At the r²SCAN+rVV10 with HSE06 band edges level, Cmc21 Bi2GeO5(100) on P2/c GdTaO4(001) (remark: 4f levels left out) shows a hole barrier from Bi2GeO5 into GdTaO4 of -0.0662 eV and an electron barrier from GdTaO4 into Bi2GeO5 of -2.14 eV.